{"formula": "Ag2Sr3", "sg": "R-3, #148", "case": "v_Sr^{0} (14-fold site), simulation box of 30 atoms", "xc": "r2SCAN meta-GGA", "avg. 1NN radial relaxation around the defect (+ outward, − inward) [angstrom]": -0.023, "maximum host-atom displacement [angstrom]": 0.351}
{"formula": "Pt5RhY2", "sg": "Pbam, #55", "case": "v_Pt^{0} (site 2 of 3), simulation box of 32 atoms", "xc": "r2SCAN meta-GGA", "avg. 1NN radial relaxation around the defect (+ outward, − inward) [angstrom]": -0.020, "maximum host-atom displacement [angstrom]": 0.153}
{"formula": "C5HfTa2V2", "sg": "R3m, #160", "case": "Va_V^{0} (site 1 of 2), simulation box of 40 atoms", "xc": "r2SCAN meta-GGA", "avg. 1NN radial relaxation around the defect (+ outward, − inward) [angstrom]": 0.039, "maximum host-atom displacement [angstrom]": 0.108}
{"formula": "AgAuPd2Sn4", "sg": "P2/m, #10", "case": "Au_Sn^{0} (next to 1 Ag, 2 Au and 3 Pd), simulation box of 32 atoms", "xc": "r2SCAN meta-GGA", "avg. 1NN radial relaxation around the defect (+ outward, − inward) [angstrom]": 0.013, "maximum host-atom displacement [angstrom]": 0.072}
{"formula": "Cr4NiGaS8", "sg": "F-43m", "case": "neutral Ni-on-Cr antisite, 28-atom cell", "xc": "DFT (PBEsol)", "avg. 1NN radial relaxation around the defect (+ outward, − inward) [angstrom]": -0.035, "maximum host-atom displacement [angstrom]": 0.059}
{"formula": "PbSe5Sn4", "sg": "C2/m, #12", "case": "v_Se^{0} (next to 1 Pb and 5 Sn), simulation box of 30 atoms", "xc": "r2SCAN meta-GGA", "avg. 1NN radial relaxation around the defect (+ outward, − inward) [angstrom]": -0.176, "maximum host-atom displacement [angstrom]": 0.510}
{"formula": "RuSiY", "sg": "P4/nmm, #129", "case": "v_Si^{0}, simulation box of 24 atoms", "xc": "r2SCAN meta-GGA", "avg. 1NN radial relaxation around the defect (+ outward, − inward) [angstrom]": 0.015, "maximum host-atom displacement [angstrom]": 0.082}
{"formula": "ordered TiV4Ge0.5Si2.5", "sg": "P1, #1", "case": "Va_Ti^{0}, simulation box of 32 atoms", "xc": "r2SCAN meta-GGA", "avg. 1NN radial relaxation around the defect (+ outward, − inward) [angstrom]": -0.118, "maximum host-atom displacement [angstrom]": 0.379}
{"formula": "V2Ni9Ge", "sg": "P4/mmm", "case": "neutral Ge vacancy, 48-atom cell", "xc": "r2SCAN meta-GGA", "avg. 1NN radial relaxation around the defect (+ outward, − inward) [angstrom]": -0.025, "maximum host-atom displacement [angstrom]": 0.041}
{"formula": "Ga8PtY2", "sg": "P4/mmm, #123", "case": "v_Ga^{0} (site 3 of 3), simulation box of 33 atoms", "xc": "r2SCAN meta-GGA", "avg. 1NN radial relaxation around the defect (+ outward, − inward) [angstrom]": -0.055, "maximum host-atom displacement [angstrom]": 0.285}
{"formula": "Se8Sn2TaTi", "sg": "C2/m, #12", "case": "v_Se^{0} (site 1 of 4), simulation box of 24 atoms", "xc": "r²SCAN+D3(BJ)", "avg. 1NN radial relaxation around the defect (+ outward, − inward) [angstrom]": -0.016, "maximum host-atom displacement [angstrom]": 0.589}
{"formula": "W3Ni2N", "sg": "P4132", "case": "neutral N-on-Ni antisite, 24-atom cell", "xc": "r2SCAN meta-GGA", "remark": "doubtful: the result may have an error that comes from the set-up or the analysis", "avg. 1NN radial relaxation around the defect (+ outward, − inward) [angstrom]": 0.021}
{"formula": "ordered Mg0.25Cd0.5Zn0.25Te", "sg": "Pmm2, #25", "case": "v_Zn^{0}, simulation box of 32 atoms", "xc": "r2SCAN meta-GGA", "avg. 1NN radial relaxation around the defect (+ outward, − inward) [angstrom]": -0.106, "maximum host-atom displacement [angstrom]": 0.167}
{"formula": "ordered Zr0.25Ti0.75Sb0.5P0.5", "sg": "P3m1, #156", "case": "v_P^{0} (next to 6 Ti), simulation box of 32 atoms", "xc": "r2SCAN meta-GGA", "avg. 1NN radial relaxation around the defect (+ outward, − inward) [angstrom]": 0.049, "maximum host-atom displacement [angstrom]": 0.055}
{"formula": "Nb3Ta4V", "sg": "P4/mmm, #123", "case": "Nb_V^{0}, simulation box of 32 atoms", "xc": "r2SCAN meta-GGA", "avg. 1NN radial relaxation around the defect (+ outward, − inward) [angstrom]": 0.043, "maximum host-atom displacement [angstrom]": 0.043}
{"formula": "Tl2VF6", "sg": "Fm-3m", "case": "neutral Tl-on-V antisite, 36-atom cell", "xc": "r2SCAN meta-GGA", "avg. 1NN radial relaxation around the defect (+ outward, − inward) [angstrom]": 0.312, "maximum host-atom displacement [angstrom]": 0.312}
{"formula": "Cr2GaSe4", "sg": "Fd-3m, #227", "case": "Se_Ga^{0}, simulation box of 28 atoms", "xc": "DFT (PBEsol)", "avg. 1NN radial relaxation around the defect (+ outward, − inward) [angstrom]": 0.139, "maximum host-atom displacement [angstrom]": 0.184}
{"formula": "As5Ga6Sb", "sg": "Pmm2, #25", "case": "Sb_As^{0} (site 2 of 3), simulation box of 24 atoms", "xc": "r2SCAN meta-GGA", "avg. 1NN radial relaxation around the defect (+ outward, − inward) [angstrom]": 0.122, "maximum host-atom displacement [angstrom]": 0.136}
{"formula": "NbWTi2O8", "sg": "Cmm2", "case": "neutral Nb-on-Ti antisite (site 2 of 2), 24-atom cell", "xc": "r2SCAN meta-GGA", "avg. 1NN radial relaxation around the defect (+ outward, − inward) [angstrom]": 0.012, "maximum host-atom displacement [angstrom]": 0.067}
{"formula": "MgZn3Sn2O8", "sg": "C2/m", "case": "neutral Sn vacancy, 28-atom cell", "xc": "r2SCAN meta-GGA", "avg. 1NN radial relaxation around the defect (+ outward, − inward) [angstrom]": 0.211, "maximum host-atom displacement [angstrom]": 0.284}
{"formula": "MgPt6Bi", "sg": "P4/mmm", "case": "neutral Bi vacancy, 32-atom cell", "xc": "r2SCAN meta-GGA", "avg. 1NN radial relaxation around the defect (+ outward, − inward) [angstrom]": -0.113, "maximum host-atom displacement [angstrom]": 0.171}
{"formula": "AlIn2P3", "sg": "C222, #21", "case": "Al_In^{0} (site 2 of 3), simulation box of 48 atoms", "xc": "HSE06 hybrid DFT", "avg. 1NN radial relaxation around the defect (+ outward, − inward) [angstrom]": -0.143, "maximum host-atom displacement [angstrom]": 0.144}
{"formula": "ordered In0.6Al0.4P", "sg": "Cm, #8", "case": "v_Al^{0} (site 1 of 2), simulation box of 30 atoms", "xc": "r2SCAN meta-GGA", "avg. 1NN radial relaxation around the defect (+ outward, − inward) [angstrom]": -0.662, "maximum host-atom displacement [angstrom]": 2.249}
{"formula": "Au3Ag5In4", "sg": "P3m1", "case": "neutral Ag vacancy (next to 9 Ag and 3 In), 48-atom cell", "xc": "r2SCAN meta-GGA", "avg. 1NN radial relaxation around the defect (+ outward, − inward) [angstrom]": -0.060, "maximum host-atom displacement [angstrom]": 0.150}